ωB97M-V/SMD//B3LYP-D4 predicts that the aqueous cleavage of the Si-O bond of Si(CH3)3-OSi(OH)3 (a cluster model of a silylated oxide or low-k film) by water (in neat water with 3 additional explicit waters, direct route without adduct formation) (remark: this method missed its lab check; the change with temperature is unreliable) has a maximum Gibbs energy rise from the reactants or any minimum to a later transition state at 80 °C of 153.4 kJ mol⁻¹, a log10 of the Eyring rate constant per bond (s⁻¹) in pure water at 80 °C of -9.8, a maximum Gibbs energy rise from the reactants or any minimum to a later transition state at 160 °C of 166.4 kJ mol⁻¹ and a log10 of the Eyring rate constant per bond (s⁻¹) in pure water at 160 °C of -7.1.

r²SCAN + Landauer transport gives the Ta-terminated rock-salt TaN(111) / CsCl-type RuAl(110) junction (listed from the bottom up, matched at 12:8 surface cells, strained by up to 2.2%, each crystal's close-packed rows turned from the last one's by 8°) (remark: this method missed its lab check on sharp joins of pure metals; an idealized interface; may not be converged; it has moments that may be an artifact) an ASR (area-specific resistance) of 2.70 fΩ m², an average reflection probability for electrons incident from the lower TaN of 82.3 %, a mean interface reflection probability for electrons from the upper RuAl of 78.1 % and a Landauer conductance per unit area of 0.2968 ×10¹⁵ S/m².

harmonic transition-state theory on optB88-vdW//rev-vdW-DF2 gives the reaction cyclo[CCCHCHCH]* → CCHCHCHC* on Mo(110) precovered with 10.7 O per nm² (in-plane cell area 1.12 nm²) (remark: the same calculation in rev-vdW-DF2 missed its lab check on clean surfaces' barriers; the layer rearranges into a higher form than its reference, and a lower one may exist; the layer has a lower arrangement that the search missed; the barrier may be far too high, as the path may not begin at the reactant's lowest pose) a common logarithm of the rate constant of the back reaction in s⁻¹ at 300 °C of 3.3.

DFT (r2SCAN) predicts that the Ga self-interstitial (Ga_{i}) in gallium(III) phosphide (lowest-energy configuration for each charge state) (remark: not checked against measurements) has a trap level Et − Ev (+1/+2) of 0.31 eV, a pressure coefficient of ε(+2/+1) − EV of -20 meV/GPa and a pressure coefficient of the (+2/+1) transition level relative to the conduction band, as depth below the CBM of 1 meV/GPa.

DFT (r2SCAN) gives an O vacancy holding one H (charge 0; as H on metal; the missing O was bonded to 1 In, 1 Ga and 1 Zn; nearest metals In at 2.0 Å, Zn at 2.1 Å, Ga at 2.5 Å, Ga at 3.2 Å and Zn at 3.5 Å) in amorphous phase of In-Ga-Zn-O with 1:2:1 cation stoichiometry (remark: not checked against measurements; a learned potential made the glass; this form is never the stable one in HSE06) a second-moment width √M2 of the full In, Ga and H ESR hyperfine envelope of 140.9 mT, a residual In, Ga and H hyperfine-induced ESR width without the dominant nucleus (SD of the full spectrum about its centre) of 53.6 mT and a participation ratio P of the spin distribution (~170-atom cell, whole cell = 1) of 0.045.

one-shot HSE06 on r²SCAN+rVV10 orbitals and geometries predicts that a T-phase (P42/nmc) HfO2 (110) film with 6 layers of metal ions and vacuum on both sides (O exchanged for NH on both surfaces at 2 per 26 Å² each, indexed to lattice parameters 3.6, 3.6 and 5.2 Å) (remark: not checked against measurements; it may have no barrier to the lower form; sensitive to the arrangement of H; only metastable; the k-mesh can miss a band edge) has a bulk-referenced electron affinity (average of the two surfaces) of 0.92 eV.

hybrid DFT (HSE06) predicts that S-site Re in free-standing 2H-MoS2 single layer (remark: a hybrid suits the metal reservoir poorly; not checked against measurements) has a formation energy when neutral (from hcp Re and α-S) of 5.84 eV.

RPBE//rev-vdW-DF2 gives the reaction CH2C(O)CHC(CH2)O* → CH2C(O)CHC(CH)O* + H* on Ru(0001) an activation energy (Ea) relative to the adsorbed reactant state of 1.13 eV.

LAK on r²SCAN geometries predicts that an O atom (bonded to 2 In and 2 Zn; 3.17 Å from the defect) at an O vacancy (charge +2; the missing O was bonded to 4 In; nearest metals In at 2.2 Å, In at 2.5 Å, In at 2.6 Å, In at 2.6 Å and Zn at 2.9 Å) in amorphous In-Zn oxide (In:Zn = 1:3) (remark: such values missed their lab check; a learned potential made the glass) has a ¹⁷O QCC (C_Q) of 2.24 MHz.

rev-vdW-DF2//r²SCAN+rVV10 predicts that MgCp2 adsorbed on amorphous InGaZnO4 with 6.9 OH per nm² (adsorbed as the whole molecule, 0.86 per square nanometre) (remark: not checked against measurements; partly dissociated, with a bond stretched by over 18%; one small patch, and a learned potential made the glass; the surface is metastable, as it has a lower form; a bond of the surface opens) has an adsorption energy (negative if bound) of -1.80 eV.

transition-state theory on HSE06-D3(BJ)//r²SCAN+rVV10 gives the etch step (*O)3Si(NH2) + HF(g) + NH3(g) → (*O)2SiF(NH2) + *OH + NH3(g) (HF breaking the Si-O back bond, with NH3 as the proton's relay) on α-cristobalite SiO2(101) with 4.9 NH2 per nm² (simulation cell of 1.63 nm²) (remark: r2SCAN+rVV10 missed its lab check on barriers; the products lie above the transition state; the surface is metastable, as it has a lower form) a log₁₀[k(25 °C)/s⁻¹] for reaction from the adsorbed complex of -7.3, a log₁₀[k(250 °C)/s⁻¹] for reaction from the adsorbed complex of 0.8 and a log₁₀[k(600 °C)/s⁻¹] for reaction from the adsorbed complex of 5.1.

r²SCAN+rVV10 predicts that Na/1H-MoSe2 monolayer with one upper-face Se monovacancy (one Na atom, no substrate) (remark: this method missed its lab check) has an E_bind at the most favourable binding site, free-atom reference, positive when bound of 2.38 eV, an energy at the penetration transition state, referenced to the free atom of 3.37 eV, an energy at the most stable site relative to bulk Na of -1.25 eV, a saddle-point energy for Na permeation through the sheet, relative to bulk Na of 4.50 eV, an energy relative to an adatom on the pristine sheet at its deepest site of -1.20 eV and an energy at the through-sheet saddle point with respect to an adatom on the defect-free sheet of 4.56 eV.

r²SCAN+rVV10 gives polar orthorhombic (Pca21) Hf0.5Zr0.5O2 with Pb on 9.38% of the cation sites and compensating vacancies on 4.69% of the O sites (stress-free boundary conditions, one quasirandom Zr15Hf14Pb3O61 simulation cell, whole-cell polarization switching that swaps polar and spacer layers) (remark: this method missed its lab check; real films switch at far lower fields) an intrinsic switching field from the maximum slope of the energy path, forward of 7.7 MV/cm and an ideal coercive field from the steepest point of the switching energy profile, backward of 2.6 MV/cm.

RPBE ΔSCF on r²SCAN+rVV10 geometries predicts that an N atom (bonded to 2 C and Zr; one of 3 alike) of gaseous (cyclopentadienyl)tris(dimethylamido)zirconium (ZrCp(NMe2)3) (isolated molecule) (remark: its lab check passed, but lacked some of these elements) has a N 1s ionization potential (IP, relative to vacuum, aligned to one experimental line) of 402.82 eV and a N 1s CLS relative to N coordinated to 3 H in an isolated NH3 molecule of -2.70 eV.

optB88-vdW//rev-vdW-DF2 gives RhH(CO)3* → Rh(CO)3* + H* on Rh(111) (remark: the same calculation in rev-vdW-DF2 missed its lab check) an activation energy (Ea) relative to the adsorbed reactant state of 0.25 eV.

DFT (r2SCAN) predicts that an In atom (bonded to 5 O; to 6 O without the defect; 2.22 Å from the defect) at an O vacancy (charge 0; the missing O was bonded to 1 In and 2 Ga; nearest metals Ga at 1.6 Å, Ga at 1.7 Å, In at 2.2 Å, In at 3.3 Å and Ga at 3.5 Å) in amorphous In-Ga oxide (In:Ga = 1:2) (remark: such values missed their lab check, which had only other elements; a learned potential made the glass) has an indium-115 quadrupolar coupling C_Q of 297 MHz and a quadrupole asymmetry parameter η of 0.61.